First-principles data

Formula; Symmetry; Functional; Total magnetic moment per atom [Bohr magnetons per atom]
Cs6RbSiAs7S15; P1, no. 1; r²SCAN+rVV10; 0.00
YHf2ZrN5; Cmcm, no. 63; r2SCAN; 0.00